Simulation summary

We ran HSE06 ΔSCF on r²SCAN+rVV10 geometries on an I atom (bonded to Ti, and to Si of the surface; one of 3 alike) of intact adsorbed TiI4 on p(2×2) asymmetric-dimer reconstruction of clean Si(100) (surface concentration Γ = 0.85 nm⁻²) (remark: not checked against measurements; at best metastable, as a reacted form is lower; less sure, as electrons probably drifted into a level that the hole pulls down) and found that its core-level I 3d5/2 binding-energy shift (relative to I bonded to Ti in gaseous titanium tetraiodide) is -1.05 eV.